Computed values

- 3C-carborundum (F-43m, cubic), O atom occupying a C lattice site, 3C polytype, charge +1, spin 1/2, about Td symmetry, nucleus: C with 4 Si at 1.89 Å, 5.53 Å from the atom with the most spin, mean of 8 alike: PBEsol on HSE06 geometries (remark: the cell is far too small for this state) A_iso(¹³C) 14.3 MHz, b(¹³C) (where A∥ = a + 2b) 0.01 MHz, integrated spin magnetization in the atom's Voronoi volume 0.002 electrons
- S-adsorbed fcc Cu(111), 1 S atom per simulation cell, surface cell area 89 Å²: r2SCAN (remark: not checked against measurements) share of surface-reflected electrons that conserve k∥ 0.55, probability of electron reflection into another band 0.00
- elementary step CH2CNCH* + O* → CHCNCH* + OH* on Ir(111): rev-vdW-DF2 carbon-hydrogen distance in the activated complex (bond being broken) 1.36 angstrom, length of the forming H-O bond in the transition state 1.28 angstrom, transition-state imaginary-mode wavenumber with immobile slab atoms, sign dropped 1464 cm-1, transition-state net Bader charge of the adsorbate -0.88 e, ZPE(TS) − ZPE(reactant state) -0.14 eV
- bare platinum(111), reaction MoCl5 → MoCl4* + Cl* at a full inhibitor layer of (dimethylamino)trimethylsilane (bound by SiMe3(NMe2) → SiC5H14N* + ½ H2; 1.8 per nm²), surface cell area 1.67 nm²: rev-vdW-DF2//r²SCAN+rVV10 (remark: not checked against measurements; its electronic state is in doubt; the inhibitors move aside, over an unknown barrier) final-state energy with products adsorbed, relative to reactants at infinite separation -1.59 eV
- interstitial F in the subsurface of Si-terminated C54-TiSi2(111), axes a < b < c, the most weakly bound atom of an adsorbed layer of 10.3 F atoms/nm² (7 per cell), with the others left on the surface, most stable site up to 2.15 Å deep: RPBE on rescaled rev-vdW-DF2 geometries (remark: the same calculation in rev-vdW-DF2 missed its lab check on pure metals; the clean surface is partly reconstructed; the layer reconstructs the surface, and other reconstructions may be lower) energy relative to adsorbed F 4.02 eV
- gas-phase dissociative electron attachment e⁻ + NiF(acac) → Ni(acac) + F⁻, acac: acetylacetonato: PBE0-D3(BJ)//ωB97X-D3(BJ) (remark: not checked against measurements) thermochemical reaction threshold ΔE(0 K) 1.38 eV
- Al-terminated θ-CuAl2(001) surface with one Al atom at 4.7 Å depth replaced by Sb: RPBE on rescaled rev-vdW-DF2 geometries (remark: the same calculation in rev-vdW-DF2 missed its lab check on pure metals) Sb-on-Al defect formation energy E_f (chemical potentials: gas-phase SbH3 − 3/2 H2 for Sb, elemental solid for Al) -0.07 eV
- YReB4 (Pbam, orthorhombic), r2SCAN-relaxed structure, c < a < b: r²SCAN with spin–orbit coupling product of bulk resistivity and electron mean free path for current along a, with constant mean free path 22.4 ×10⁻¹⁶ Ω m², b-axis ρ₀λ figure of merit in the constant-mean-free-path approximation 57.9 ×10⁻¹⁶ Ω m², product of bulk resistivity and electron mean free path for current along c, with constant mean free path 29.3 ×10⁻¹⁶ Ω m², ρλ (constant λ, from direction-averaged σ) 31.2 ×10⁻¹⁶ Ω m²
- diffusion of the As interstitial or interstitialcy along the Σ13 (510)[001] symmetric tilt grain boundary in diamond-cubic Si, charge 0: PBEsol (remark: not checked against measurements) migration energy barrier in the [001] direction 1.13 eV, migration energy barrier in the [1-50] direction 1.04 eV, lowest-direction migration energy relative to bulk 0.80 eV, migration barrier in the easiest direction minus the bulk's, plus the segregation energy -1.08 eV
- bare a-InGaZnO4, surface Zn atom (bonded to 3 O, and to N of the adsorbate; 1.6 Å below the adsorbate-free surface's top heavy atom) beside reacted SiH3(NMe2) (split into C2H8NSi (on O and Zn) and H (on Ga)), adsorbed at an areal density of 0.86/nm²: PBEsol ΔSCF on r²SCAN+rVV10 geometries (remark: its lab check passed, but had no case like this; one small patch, and a learned potential made the glass; other products may be lower) Zn 2p3/2 binding energy shift relative to the substrate peak 0.15 eV
- RuCl2Br2 → RuCl2Br + Br (gas phase): B2GP-PLYP-D3(BJ)//ωB97X-D3(BJ) (remark: not checked against measurements) bond dissociation energy at 0 K 2.26 eV
- the aqueous reaction H3PO4 + Ti(OH)2(OOH)(NHTi(OH)3) → Ti(OH)2(OOH)(OP(O)(OH)2) + Ti(OH)3(NH2), undissociated molecules at 1 mol/L in pure water, no explicit solvent: PBE0-D3(BJ)/SMD//B3LYP-D4 (remark: checked against only a few measurements) ΔG of reaction (25 °C) -68.4 kJ mol⁻¹